| formula | case | functional | remark | share of the named motion in the band [%] |
|---|---|---|---|---|
| hydroxylated α-cristobalite SiO2(101) (single silanols, 4.9 OH/nm²) | band of the bend of OH bonded to Si (the 3rd highest in wavenumber of 3 such; 2 modes per cell) at the reacting site after the step Hf-O-H* + ZrCl4 → Hf-O-ZrCl3* + HCl (earlier: HfCl4 binds at O-H and loses Cl as HCl, then H2O replaces the grafted group's Cl with OH, releasing HCl (three times)), 1.6 nm² cell | r2SCAN+rVV10 | the product may have lower forms; less sure, as it couples to atoms that were held | 78 |
| β-Si3N4(0001) with 6.0 NH2/nm² and 6.0 NH/nm² | band of the twist of NH2 bonded to Hf and Si (mixed with the wag of NH2 bonded to Hf and Si; 2 modes per cell) at the reacting site before the step N-HfCl3* + NH3 → N-HfCl2(NH2)* + HCl (earlier: HfCl4 binds at N-H and loses Cl as HCl), 1.5 nm² cell | r2SCAN+rVV10 | - | 67 |